DFT results

Formula	Space group	System	Theory	Result
BaAl$_4$S$_7$	#31	-	r2SCAN	ρ 2.82 g/cm³; energy above the lowest-energy combination of other phases -1 meV per atom; cohesive energy 4.62 eV atom⁻¹
TiTaO$_4$	#109	-	r2SCAN	enthalpy of formation -3.15 eV atom⁻¹
CaYO(BO$_3$)	#62	-	r2SCAN+rVV10	net magnetization 0.00 μB per atom
La$_2$Au$_5$Ge$_3$	#72	(120) surface	r2SCAN	E$_{surf}$ 0.88 J m⁻²